With PET-OMAD-S (machine-learned potential), we obtain for Au₅LuY₂ (Amm2, no. 38) an arithmetic mean of the Voigt and Reuss shear moduli of 34.84 GPa, a Young's modulus (Voigt–Reuss–Hill average) of 93.51 GPa, a max. Γ phonon freq. (computed cell) of 161.7 cm-1, a Hill-averaged Poisson ratio of 0.342, an aggregate compressional wave velocity V_P of 3.324 km s⁻¹ and a polycrystalline shear wave velocity of 1.629 km s⁻¹.

Calculations on CoTiGe₂ (P4/nmm, no. 129) with r²SCAN yield an electronic density of states near the Fermi level (within about 0.2 eV) of 0.557 states/eV per atom.